Computed values

Within HSE06 on r²SCAN geometries, a Zn atom (neighbours O at 1.94, 1.97 and 2.01 Å; H at 1.63 Å; nearest metal Zn at 2.86 Å; 1.63 Å from the defect) at an O vacancy holding two H (charge 0; as two H on metals; the missing O was bonded to 2 In and 2 Zn; nearest metals Zn at 2.1 Å, Zn at 2.1 Å, In at 2.2 Å, In at 2.8 Å and Zn at 3.2 Å) in amorphous In-Zn mixed oxide with a molar In-to-Zn ratio of 1:5 (remark: such values missed their lab check; a learned potential made the glass; the sign means little, as η is near 1) is found to have a quadrupole coupling C_Q of ⁶⁷Zn of -9.4 MHz and a field-gradient asymmetry η of 0.91. Within HSE06 on r²SCAN geometries, a Zn atom (bonded to 4 O at 1.90 to 2.11 Å) in amorphous In-Zn oxide (In:Zn = 1:2) (defect-free, quenched sample 7) (remark: such values missed their lab check; a learned potential made the glass) is found to have a quadrupole coupling C_Q of ⁶⁷Zn of 27.3 MHz.